Ti2Cu2GeSi [Pmn21] was studied in r2SCAN, where its bulk modulus equals 154 GPa.
Within r²SCAN+rVV10, orthorhombic Hf4Zr4TlSi8Sb4Te4 [Cmmm] is found to have a bulk modulus of 62 GPa.
trigonal Pd5Pb [P-3m1] was studied in r2SCAN, where its bulk modulus equals 158 GPa.
Within PBEsol, tetragonal TiTaAl2 [I4/mmm] is found to have a bulk modulus of 145 GPa.
Within r2SCAN, tetragonal WMoB2 [I41md] is found to have a bulk modulus of 344 GPa.
Within r²SCAN+rVV10, tetragonal Ta5O8 [P4/m] is found to have a bulk modulus of 204 GPa.
inverse spinel magnesium thioindate [Imma] was studied in r²SCAN+rVV10, where its bulk modulus equals 77 GPa.
monoclinic red copper oxide [P21/m] was studied in r²SCAN+U+rVV10, where its bulk modulus equals 70 GPa. In the lab, Cu2O (Pn-3m) shows a bulk modulus of 105 GPa.
Within r2SCAN, Ra2ZrTaO6 [Fm-3m] is found to have a bulk modulus of 173 GPa.
Within r2SCAN, hexagonal Ta4Si3N8 [P63/mmc] is found to have a bulk modulus of 309 GPa.
orthorhombic MgBeSe2 [Pna21] was studied in r2SCAN, where its bulk modulus equals 62 GPa.
monoclinic NaCaAlGeO5 [P21] was studied in r2SCAN, where its bulk modulus equals 105 GPa.
monoclinic LaInTi2Sb2O12 [P2/c] was studied in r2SCAN, where its bulk modulus equals 146 GPa.
hexagonal Ti2Ge [P63/mmc] was studied in r2SCAN, where its bulk modulus equals 137 GPa.
Pa3Si [Pm-3m] was studied in r2SCAN, where its bulk modulus equals 116 GPa.
MnTiN2 [P2/c] was studied in r2SCAN, where its bulk modulus equals 194 GPa.